Computed values

1. interstitial F at the Σ3 (112)[1-10] symmetric tilt grain boundary in CsCl-type IrAl, one solute atom per 0.88 nm²: RPBE (remark: not checked against measurements) segregation energy for the energetically preferred site, interstitial solute in bulk IrAl as reference (negative = stable segregation) -2.15 eV